Compound, Symmetry, Case, Method, Remark, Result
Sn₄Te₅, "P3̄m1, #164", "S_Te (site 1 of 3), 5% S doping", r2SCAN+rVV10, -, N(E) within ~0.4 eV of E_F 0.439 states/eV per atom
Ca3Cu2Zn2P4, P-3m1, "Ge substituting for P (3-fold site), 1 in 12", r2SCAN meta-GGA, doubtful, cell spin magnetic moment 0.241 Bohr magnetons; largest local spin magnetic moment μ_spin 0.024 Bohr magnetons
ordered K₀.₅Na₀.₅TaO₃, "Amm2, #38", "Ti_Ta, substitution level 1/6", r2SCAN+D3(BJ)-ATM, "doubtful: the moment doesn't fit the electron count, so bands are partly filled on this k-mesh", cell spin magnetic moment 0.883 Bohr magnetons; largest local spin magnetic moment μ_spin 0.106 Bohr magnetons
AsCdISr, "R3̄m, #166", "isolated sheet, 1-layer slab", HSE06+D3, -, ionization potential 5.92 eV
(112̄0) ordered Na₀.₅Li₀.₅BeP surface, "P3̄m1, #164", 7.3 Å thick film, PBEsol+D3(BJ), -, ionization potential 4.64 eV
Ni₂PdSn₄, "C2/m, #12", -, PET-OMat-S (machine-learned potential), -, cell volume per atom 19.3 A^3/atom
GeMg₂Se₄, "I4̄2m, #121", -, DFT (PBEsol), without LO-TO splitting, top zone-centre optical mode 287 1/cm
(100) CdK₂S₄Sn surface, "I4̄, #82", 18.1 Å thick film, DFT (PBEsol), -, conduction band minimum below the vacuum level 4.03 eV
(112̄0) CsF₆Re surface, "R3̄, #148", 4.0 Å thick film, HISS, -, conduction band minimum below the vacuum level 4.94 eV
CaGeTe2, Pm, "Al substituting for Ge, 1 in 8", DFT (PBEsol), doubtful, cell spin magnetic moment 0.099 Bohr magnetons; largest local spin magnetic moment μ_spin 0.022 Bohr magnetons
MoTa₅W₆, "Immm, #71", -, SevenNet-0 (machine-learned potential), without LO-TO splitting, top zone-centre optical mode 171 1/cm
ScAgP2O7, C2, "neutral Cu interstitial, 33-atom cell, from the pure elements", MACE-MPA-0+D3(BJ) (machine-learned potential), -, formation energy E_f 2.35 eV
GeNiZr₄, "I422, #97", -, PET-OMat-S (machine-learned potential), -, cell volume per atom 19.3 A^3/atom
ordered CdSn₀.₅Ge₀.₅P₂, "I4̄, #82", -, r2SCAN meta-GGA, -, lattice parameter a 5.848 Å; lattice parameter c 11.21 Å
(101̄0) La₃Ni₂RhSn₃ surface, "P6̄2m, #189", 12.8 Å thick film, SevenNet-0 (machine-learned potential), -, surface energy 0.82 J/m^2
AsCNbZr, "P3̄m1, #164", -, HSE12s, -, N(E) within ~0.2 eV of E_F 0.175 states/eV per atom
HgSnBi2, R-3m, "(11-20) surface, 8.8 Å film", rev-vdW-DF2, -, theoretical electronic band gap 0.00 eV
La3NiIn3Ge2, P-62m, "(10-10) surface, 19.4 Å film", DFT (PBEsol), -, surface energy 0.95 J/m^2
Co₄FeIr, "Pmmm, #47", "Pt_Fe, substitution level 1/6", DFT (PBEsol), not the ground state, N(E) within ~0.4 eV of E_F 1.409 states/eV per atom; spin polarisation near the Fermi level -19.25 %; cell spin magnetic moment 46.59 Bohr magnetons; largest local spin magnetic moment μ_spin 2.610 Bohr magnetons
FePd2Cu, I4/mmm, "(100) surface, 5.8 Å film", PBEsol+SOC, -, net spin moment 0.97 μ_B/atom
Ni3Bi2Te2, C2/m, "(110) surface, 11.3 Å film", r2SCAN+rVV10, -, surface energy 0.75 J/m^2
Al₅GaSb₆, "R3, #146", "Ga_Al× (site 2 of 3), vs. pure elements, 48 atoms/cell", SCAN+rVV10, doubtful: it includes the strain energy of another functional's geometry, formation energy E_f 0.14 eV
SrAuBi, P63/mmc, -, rMS-RPBEl, -, theoretical E_LUMO − E_HOMO 0.000 eV
Nb14RuPt, Cmmm, -, r2SCAN+SOC, -, N(E) within ~0.4 eV of E_F 0.909 states/eV per atom